Within PW91, the (001) face of Pb2P2S7 [No. 5] (21.8 Å film) (remark: doubtful: it includes the strain energy of another functional's geometry) is found to have a specific surface energy of 0.12 J/m^2.

The (110) face of rock-salt AlAs [No. 225] (13.0 Å film) was studied in PET-OMat-S (machine-learned potential), where its specific surface energy equals 0.67 J/m^2.

The (11-20) face of YLa [No. 160] (5.5 Å film) was studied in PBE, where its specific surface energy equals 0.92 J/m^2.

The (11-20) face of ordered InAs0.5P0.5 [No. 156] (8.4 Å film) was studied in r²SCAN+rVV10 (remark: doubtful: it includes the strain energy of another functional's geometry), where its specific surface energy equals 0.67 J/m^2.